Calculated properties

## a-SiO2 with an OH site density of 4.1 sites/nm², tetrakis(dimethylamido)hafnium adsorbed on a full inhibitor layer of 1,3-diisopropylimidazol-2-ylidene (bound by IiPr + H* → C9H17N2*; 0.7 per nm²), simulation cell cross-section 1.45 nm²
transition-state theory on rev-vdW-DF2//r2SCAN+rVV10 results
remark: not checked against measurements; one patch of a glass that a learned potential made; the slab has a lower form; with estimated vibrations
activation energy of non-dissociative desorption at 250 °C (Arrhenius): 1.11 eV
log10 of the first-order rate constant for molecular desorption in s⁻¹ at 150 °C: 9.0
log10 of the first-order rate constant for molecular desorption in s⁻¹ at 250 °C: 11.6

## clean Ru(0001), hexanethiol adsorbed, simulation cell cross-section 1.01 nm²
transition-state theory on r2SCAN+rVV10 results
activation energy of non-dissociative desorption at 250 °C (Arrhenius): 2.29 eV
log10 of the frequency factor for molecular desorption in s⁻¹ at 250 °C: 18.7
log10 of the first-order rate constant for molecular desorption in s⁻¹ at 150 °C: -8.6
log10 of the first-order rate constant for molecular desorption in s⁻¹ at 250 °C: -3.4
log10 of the first-order rate constant for molecular desorption in s⁻¹ at 350 °C: 0.1
log10 of the first-order rate constant for molecular desorption in s⁻¹ at 450 °C: 2.7

## amorphous Si3N4 with 4.3 NH2 and 4.3 NH per nm², (cyclopentadienyl)tris(dimethylamido)hafnium adsorbed on a full inhibitor layer of 2,2,6,6-tetramethyl-3,5-heptanedione (enol) (bound by Hthd + NH2* → C11H19O2* + NH3; 1.7 per nm²), less one molecule per cell,, 1.16 nm² cell
transition-state theory on optB88-vdW//r2SCAN+rVV10 results
remark: not checked against measurements; one patch of a glass that a learned potential made; the reference layer relaxed to a lower form; the slab has a lower form; with estimated vibrations
activation energy of non-dissociative desorption at 250 °C (Arrhenius): 1.10 eV
log10 of the first-order rate constant for molecular desorption in s⁻¹ at 150 °C: 6.0
log10 of the first-order rate constant for molecular desorption in s⁻¹ at 250 °C: 8.5
log10 of the first-order rate constant for molecular desorption in s⁻¹ at 350 °C: 10.2

## TiN(100) (clean surface), MoO2Cl2 adsorbed on a full inhibitor layer of benzenethiol (bound by PhSH → C6H5S* + ½ H2; 2.8 per nm²), simulation cell cross-section 1.78 nm²
transition-state theory on rev-vdW-DF2//r2SCAN+rVV10 results
remark: not checked against measurements; with estimated vibrations
activation energy of non-dissociative desorption at 400 °C (Arrhenius): 1.00 eV
log10 of the first-order rate constant for molecular desorption in s⁻¹ at 250 °C: 9.4
log10 of the first-order rate constant for molecular desorption in s⁻¹ at 400 °C: 11.6
log10 of the first-order rate constant for molecular desorption in s⁻¹ at 550 °C: 13.0

## a-Al2O3 with an OH site density of 7.2 sites/nm², MoCl5 adsorbed on a full inhibitor layer of CF3C2H4SH (bound by CF3C2H4SH + OH* → C3H4SF3* + H2O; 2.7 per nm²), less one molecule per cell,, simulation cell cross-section 1.11 nm²
transition-state theory on optB88-vdW//r2SCAN+rVV10 results
remark: not checked against measurements; one patch of a glass that a learned potential made; the slab has a lower form; with estimated vibrations
activation energy of non-dissociative desorption at 400 °C (Arrhenius): 1.94 eV
log10 of the first-order rate constant for molecular desorption in s⁻¹ at 250 °C: 0.7
log10 of the first-order rate constant for molecular desorption in s⁻¹ at 400 °C: 4.9
log10 of the first-order rate constant for molecular desorption in s⁻¹ at 550 °C: 7.5

## clean W(110), MoCl5 adsorbed on a full inhibitor layer of bis(dimethylamino)dimethylsilane (bound by SiMe2(NMe2)2 → SiC4H12N* + C2H6N*; 1.3 per nm²), less one molecule per cell,, simulation cell cross-section 1.48 nm²
transition-state theory on rev-vdW-DF2//r2SCAN+rVV10 results
remark: not checked against measurements; with estimated vibrations
activation energy of non-dissociative desorption at 400 °C (Arrhenius): 6.00 eV
log10 of the first-order rate constant for molecular desorption in s⁻¹ at 250 °C: -39.1
log10 of the first-order rate constant for molecular desorption in s⁻¹ at 400 °C: -26.2
log10 of the first-order rate constant for molecular desorption in s⁻¹ at 550 °C: -18.1

## clean Mo(110), bis(tert-butylimido)bis(dimethylamido)molybdenum adsorbed on a full inhibitor layer of (dimethylamino)trimethylsilane (bound by SiMe3(NMe2) → SiC5H14N* + ½ H2; 2.0 per nm²), less one molecule per cell,, simulation cell cross-section 1.54 nm²
transition-state theory on rev-vdW-DF2//r2SCAN+rVV10 results
remark: not checked against measurements; with estimated vibrations
activation energy of non-dissociative desorption at 250 °C (Arrhenius): 2.88 eV
log10 of the first-order rate constant for molecular desorption in s⁻¹ at 150 °C: -11.0
log10 of the first-order rate constant for molecular desorption in s⁻¹ at 250 °C: -4.5
log10 of the first-order rate constant for molecular desorption in s⁻¹ at 350 °C: 0.0

## a-HfO2 with an OH site density of 6.7 sites/nm², H2O adsorbed on a full inhibitor layer of hexanethiol (bound by HexSH + OH* → C6H13S* + H2O; 4.2 per nm²), simulation cell cross-section 1.19 nm²
transition-state theory on rev-vdW-DF2//r2SCAN+rVV10 results
remark: r2SCAN+rVV10 missed its lab check on layers' densities and losses; one patch of a glass that a learned potential made
activation energy of non-dissociative desorption at 250 °C (Arrhenius): 0.47 eV
log10 of the first-order rate constant for molecular desorption in s⁻¹ at 150 °C: 10.4
log10 of the first-order rate constant for molecular desorption in s⁻¹ at 250 °C: 11.5
log10 of the first-order rate constant for molecular desorption in s⁻¹ at 350 °C: 12.2
log10 of the first-order rate constant for molecular desorption in s⁻¹ at 450 °C: 12.7

## wurtzite-type CoO(0001) surface with a bridging OH coverage of 5.7 nm⁻² (model of the native oxide of Co), butylphosphonic acid adsorbed, simulation cell cross-section 1.40 nm²
transition-state theory on HSE06-D3(BJ)//r2SCAN+rVV10 results
remark: not checked against measurements
activation energy of non-dissociative desorption at 250 °C (Arrhenius): 2.18 eV
log10 of the first-order rate constant for molecular desorption in s⁻¹ at 150 °C: -5.0
log10 of the first-order rate constant for molecular desorption in s⁻¹ at 250 °C: 0.0
log10 of the first-order rate constant for molecular desorption in s⁻¹ at 350 °C: 3.3
log10 of the first-order rate constant for molecular desorption in s⁻¹ at 450 °C: 5.7

## bare Cu(111), dichlorobis(cyclopentadienyl)hafnium adsorbed on a full inhibitor layer of acetic acid (bound by AcOH → C2H3O2* + ½ H2; 6.7 per nm²), less one molecule per cell,, 1.48 nm² cell
transition-state theory on optB88-vdW//r2SCAN+rVV10 results
remark: not checked against measurements; the inhibitors move aside, over an unknown barrier; with estimated vibrations
activation energy of non-dissociative desorption at 250 °C (Arrhenius): 0.66 eV
log10 of the first-order rate constant for molecular desorption in s⁻¹ at 150 °C: 9.7
log10 of the first-order rate constant for molecular desorption in s⁻¹ at 250 °C: 11.2
log10 of the first-order rate constant for molecular desorption in s⁻¹ at 350 °C: 12.3